Task: estimate the HSE06 on r2SCAN geometries result for an O atom (bonded to 1 In, 1 Ga and 1 Zn; to 2 In, 1 Ga and 1 Zn without the defect; 3.58 Å from the defect) at interstitial H (charge -1; as a hydroxyl; nearest metals Ga at 2.4 Å, In at 2.6 Å, Ga at 2.7 Å, Ga at 2.9 Å and Zn at 3.1 Å) in a-InGaZnO$_{4}$ (cooling rate 3 K/ps) (remark: such values missed their lab check; a learned potential made the glass; metals trap two of the electrons, and in HSE06 such forms are almost never as stable as charge +1).
Answer: quadrupole coupling C_Q of ¹⁷O 5.25 MHz